Simulation summary

compound, case, theory, remark, infrared intensity per cell for polarization perpendicular to the surface [km/mol]
α-cristobalite SiO2(101) surface with 4.9 single silanol groups per nm², "band of the umbrella of CH3 bonded to O (3 modes per cell) at the reacting site before the step O-Hf(OMe)3* + H2O → O-Hf(OH)(OMe)2* + MeOH (earlier: Hf(OMe)4 monomer binds at O-H and loses OMe as MeOH), 1.6 nm² cell", rev-vdW-DF2, not checked against measurements, 0.9